compound & symmetry & system & theory & remark & result \\
\hline
Sr$_{2}$HfZrO$_{6}$ & P4/m & - & SevenNet-0 (machine-learned potential) & - & volume 14.2 Å³/atom \\
Pt6Cu5Sb & Immm & - & DFT (PBEsol) & - & volume 13.9 Å³/atom \\
(010)-oriented TaW$_{3}$Mo$_{4}$ surface & Immm & 11.2 Å film & HISS & doubtful: it includes the strain energy of another functional's geometry & surface energy 3.69 J/m2 \\
(10$\bar{1}$0)-oriented LaAg$_{2}$Sn surface & P6$_{3}$/mmc & 12.4 Å film & MACE-MPA-0 (machine-learned potential) & - & surface energy 0.92 J/m2 \\
HfFe2Al & P4/mmm & Zr substituting for Hf, 12.5% Zr & TPSS & doubtful: the result may owe much to the strain of another method's geometry & density of states within about 0.4 eV of the Fermi level 0.906 states/eV per atom; spin polarisation near the Fermi level -42.65 %; net spin moment of the cell 5.905 μB; largest spin moment on one atom 0.693 μB \\
K2Al2Se3S & P1 & - & DFT (PBEsol) & - & volume 28.5 Å³/atom \\
Y5Ir3 & P63/mcm & Hf substituting for Y (14-fold site), 1 in 20 & DFT-LDA & - & density of states within about 0.4 eV of the Fermi level 0.737 states/eV per atom \\
(11$\bar{2}$0)-oriented PdNiF$_{6}$ surface & R$\bar{3}$ & 4.9 Å film & HSE06 hybrid DFT & - & surface energy 0.53 J/m2 \\
Cd4Hg2S5Te & C222 & - & HSE06 hybrid DFT & - & computed widest gap near the Fermi level 1.263 eV; computed gap between filled and empty levels 1.263 eV \\
Sn$_{3}$CuO$_{4}$ & - & O-site F (F$_{O}$) (next to 4 Sn) in a sheet, 1 in 16 & DFT (PBEsol) & - & substitution energy -0.95 eV \\
Nb & - & - & r2SCAN meta-GGA & - & density of states within about 0.4 eV of the Fermi level 1.400 states/eV per atom \\
VRuO$_{3}$ & P$\bar{1}$ & - & DFT (PBEsol) & - & volume 9.8 Å³/atom \\